DFT results

Na$_2$NiH$_5$ [No. 123] by DFT (r2SCAN) => volumetric mass density 2.21 g/cc, decomposition energy (negative if stable) -6 meV per atom, cohesive energy E$_c$ 2.56 eV atom⁻¹, D(E$_F$) 0.08 per eV per atom
Ruddlesden-Popper barium orthoplumbate by r²SCAN+rVV10 => volumetric mass density 7.39 g/cc, decomposition energy (negative if stable) -21 meV per atom, cohesive energy E$_c$ 5.00 eV atom⁻¹ [measured: density 7.34 g/cm³ (tetragonal)]